First-principles data

[r2SCAN] CuAu-ordered GaAlAs2 (space group P-4m2), Rh on Al's site, an ordered alloy (remark: the spin is unsure): local moment on the Rh atom (charge -2, in its PAW sphere) = 1.01 μB